{"compound": "hydroxylated α-cristobalite SiO2(101) with 4.9 single silanols per nm²", "system": "reaction Ni(CO)4 → Ni(CO)3* + CO (neutral ligand's displacement), 1.63 nm² supercell", "method": "transition-state theory on HSE06-D3(BJ)//r2SCAN+rVV10", "remark": "not checked against measurements", "base-10 logarithm of the per-site rate (s⁻¹, per free site) of barrier crossing from the gas at 1 Torr and 100 °C": -5.6, "base-10 logarithm of the per-site rate (s⁻¹, per free site) of barrier crossing from the gas at 1 Torr and 200 °C": -3.9, "base-10 logarithm of the per-site rate (s⁻¹, per free site) of barrier crossing from the gas at 1 Torr and 300 °C": -2.7, "base-10 logarithm of the per-site rate (s⁻¹, per free site) of barrier crossing from the gas at 1 Torr and 400 °C": -1.9, "log₁₀ of the first-order rate constant for reaction from the adsorbed state, in s⁻¹, at 100 °C": -0.3, "log₁₀ of the first-order rate constant for reaction from the adsorbed state, in s⁻¹, at 200 °C": 2.7}